Simulation summary

| Formula | Symmetry | System | lab value | Theory | Remark | Incompressibility [GPa] |
|---|---|---|---|---|---|---|
| CaCuV4O12 | P-1 | - | - | PET-OMat-S (machine-learned potential) | - | 35 |
| gamma-iron | - | - | bulk modulus 127 GPa (fcc, zero-pressure term of linear pressure fit, synchrotron X-ray diffraction) | DFT (PBE) | not the ground state | 214 |
| Pb3SnSe4 | Cmmm | - | - | DFT-LDA | - | 59 |
| NiPtMn | P3m1 | - | - | MACE-MPA-0 (machine-learned potential) | not the ground state | 151 |
| rock-salt YSb | Fm-3m | - | bulk modulus 58 GPa | DFT (PBEsol) | - | 66 |
| B1 cadmium telluride | - | - | bulk modulus 68.7 GPa (6-coordinate, high-pressure phase) | rVV10 | - | 48 |
| Cd3Ni | Pm-3m | constrained to the PdCd3 lattice | - | DFT (PBE) | - | 68 |
| magnesium silicon arsenide | Pna2_1 | - | - | DFT (PBEsol) | - | 62 |
| TaPbO3 | Pm-3m | - | - | DFT-LDA | - | 221 |
| ZnHgSe2 | P6_3mc | - | - | r2SCAN meta-GGA | - | 56 |
| Nb4CN3 | Pm-3m | on the lattice of Hf4CN3 | - | r2SCAN meta-GGA | - | 229 |
| Rb4ZrSe4 | P-43m | - | - | DFT (PBEsol) | - | 16 |
| NbTa3C4 | Cmmm | - | - | PET-MAD-S 1.6 (machine-learned potential) | - | 248 |
| ZnHg2PbTe4 | Pmm2 | - | - | SevenNet-0 (machine-learned potential) | - | 32 |
| In3GaP4 | Amm2 | on the lattice of In3GaAs4 | - | PET-OMat-S (machine-learned potential) | - | 32 |
| CsLiCrO4 | F-43m | - | - | SevenNet-l3i5 (machine-learned potential) | - | 26 |